Compound  Symmetry  Case  Theory  Remark  Highest zone-center phonon [cm⁻¹]
ZrIr<sub>2</sub>As<sub>2</sub>  I4/mmm, #139  using the ZrCo<sub>2</sub>As<sub>2</sub> cell parameters  MACE-MPA-0 (machine-learned potential)  without LO-TO splitting  426
Mn<sub>3</sub>CoNi<sub>2</sub>  Pmmm, #47  -  MEAM (force field)  not the ground state; without LO-TO splitting  261
K<sub>3</sub>In<sub>2</sub>Br<sub>5</sub>  I4/mmm, #139  +2.25% shear, axes [110] and [001]  PBEsol  without LO-TO splitting  135
monocalcium aluminate  P2<sub>1</sub>/m, #11  under uniaxial strain of +2.4% in the [100] direction, other dimensions fixed  PBEsol  without LO-TO splitting  725